## Ta₃NbN₄Br₄ [P3m1, #156]
SevenNet-l3i5 (machine-learned potential) results
remark: doubtful: it includes the strain energy of another functional's geometry
formation energy referenced to the P3m1 phases of NbNBr and TaNBr: 51.84 meV per atom